Computed values

- Ti<sub>12</sub>FeCo<sub>3</sub> (No. 12): DFT (r2SCAN) shortest bond length from Fe to its first coordination sphere 2.494 Å, maximum distance from Fe to its first-shell neighbors 2.674 Å
- FeMnPtPd<sub>2</sub>Ni<sub>3</sub> (No. 6): DFT-PBEsol shortest bond length from Fe to its first coordination sphere 2.561 Å, maximum distance from Fe to its first-shell neighbors 2.725 Å